Computed values

According to LAK on r2SCAN geometries, an O atom (bonded to 1 In and 2 Ga at 1.84 to 2.28 Å) in InGaZnO4 in a low-density amorphous state at 4.75 g/cm³ (defect-free, quenched sample 2) (remark: such values missed their lab check; a learned potential made the glass) has a quadrupole coupling C_Q of ¹⁷O of 4.23 MHz.